DFT results

Formula & System & Method & Maximum Hirshfeld atomic spin population for F & Hirshfeld spin population on the hydroxo ligand \\
\hline
gaseous GeF3(OH)⁻ & doublet, anion of: trifluoro(hydroxy)germane & ωB97X-D3(BJ) & 0.14 & 0.05 \\